CsIF2 (P6_3/mmc)
functional: DFT-PBEsol
static εr: 5.8

SrCd3O4 (Pm-3m), constrained to the SrCa3O4 lattice
functional: OFR2
DOS near EF (about ±0.2 eV): 0.160 states/eV per atom

monoclinic Ba2BiTaO6, uniaxially strained by +1% along [001]
functional: DFT-PBEsol
static εr: 83.8

YAu2In (I4/mmm)
functional: PET-MAD-S 1.6 (machine-learned potential)
largest normal-mode wavenumber at the simulation cell's Brillouin-zone center: 158.6 cm^-1

stannite Ag2CdGeSe4
functional: DFT-HSE06
remark: doubtful: it includes the strain energy of another functional's geometry
formation energy per atom: -0.41 eV per atom

SnCGeSi5 (Pmm2), +6.75% shear strain between [001] and [010]
functional: DFT-r2SCAN
remark: without LO-TO splitting
highest Γ-point phonon frequency: 683 cm^-1

Ti3WRu2 (P4/mmm)
functional: DFT-PBEsol
remark: without LO-TO splitting
highest Γ-point phonon frequency: 349 cm^-1

KHClI (Pm), at 8 GPa
functional: DFT-PBEsol
lowest optical-branch frequency at the BZ center (negative for an imaginary mode): 61.04 cm^-1
mean high-frequency relative permittivity: 3.906
static refractive index n(0) averaged over directions: 1.976

SiSSe (Ima2), (010) biaxial strain, ε∥ = +2%, ε⊥ = 0
functional: r2SCAN+rVV10
energy relative to the unstrained structure: 4.097 meV/atom
mean biaxial stress (tension positive): 1.208 GPa

ordered Mg0.75Zn0.25O (Pm-3m), -1% (001) biaxial strain
functional: DFT-r2SCAN
mean phonon thermal conductivity κph at a temperature of 300 K: 28.22 W/m·K
κ_lat ⊥ c at 300 K: 29.33 W/m·K
lattice thermal conductivity κL along c at 300 K: 26.00 W/m·K
directionally averaged lattice thermal conductivity at 300 K without isotope scattering: 29.48 W/m·K

ZrSnPtS6 (P3m1)
functional: LC-ωPBE
calculated minimum direct energy gap: 6.656 eV

Bi4As2Se3 (P-3m1), uniaxially strained by -2% along [1-100]
functional: SevenNet-l3i5+D3(BJ) (machine-learned potential)
lowest optical-branch frequency at the BZ center (negative for an imaginary mode): 29.24 cm^-1